Computed values

OH-terminated amorphous HfO2 (6.7 OH nm⁻²), (cyclopentadienyl)trimethoxohafnium adsorbed on a full inhibitor layer of butanethiol (bound by BuSH + OH* → C4H9S* + H2O; 3.3 per nm²), less one molecule per cell,, 1.19 nm² surface unit cell | transition-state theory on HSE06-D3(BJ)//r2SCAN+rVV10 (remark: not checked against measurements; one patch of a glass that a learned potential made; with estimated vibrations) | activation energy for molecular desorption from the Arrhenius equation at 250 °C: 1.52 eV | log10 of the molecular desorption rate constant in s⁻¹ at 150 °C: 3.7 | log10 of the molecular desorption rate constant in s⁻¹ at 250 °C: 7.2 | log10 of the molecular desorption rate constant in s⁻¹ at 350 °C: 9.5